When triclinic ordered PdTe₀.₅Se₀.₅S in P1, no. 1 (P1-ordered, unlike-pair fraction 67%) is calculated with DFT-HSE06 (remark: doubtful: it includes the strain energy of another functional's geometry), the energy relative to the ordered P21 structure is 17.25 meV/atom.